First-principles data

Formula, Space group, Functional, Result, observed
monoclinic TiNb2Ni4Pt3 intermetallic, Cm, GGA-PBE, theoretical density 12.35 g/cc; signed distance to the hull of all other phases (positive above) 40 meV per atom; cohesive energy 6.02 eV per atom; D(EF) 0.55 per eV per atom, -
monoclinic Cu2GeSe3, Cm, r²SCAN, theoretical density 5.55 g/cc; cohesive energy 3.43 eV per atom; D(EF) 0.441 per eV per atom, Cu2GeSe3 (tetragonal): density 5.63 g/cm³ (calculated from X-ray cell)
tetragonal FHfN, P4/nmm, vdW-DF-cx, theoretical density 8.96 g/cc; signed distance to the hull of all other phases (positive above) 57 meV per atom, -
Rb3VSe4, I-43m, GGA-PBE, theoretical density 3.55 g/cc; signed distance to the hull of all other phases (positive above) -90 meV per atom; cohesive energy 3.30 eV per atom, -
trigonal Fe2Cl7 (iron chloride), P-31m, r2SCAN+rVV10, theoretical density 2.48 g/cc; signed distance to the hull of all other phases (positive above) 157 meV per atom; cohesive energy 3.01 eV per atom, -
triclinic La4Cu3IrO12 (lanthanum copper iridium oxide), P-1, r²SCAN, theoretical density 7.70 g/cc; cohesive energy 5.72 eV per atom; D(EF) 0.114 per eV per atom, -
Nb2VAu, Ama2, GGA-PBE, theoretical density 10.65 g/cc; signed distance to the hull of all other phases (positive above) 57 meV per atom; cohesive energy 5.67 eV per atom; D(EF) 1.09 per eV per atom, -
cubic MgAl2Se4 (magnesium aluminum selenide), Fd-3m, r2SCAN+rVV10, theoretical density 4.25 g/cc; cohesive energy 3.99 eV per atom, -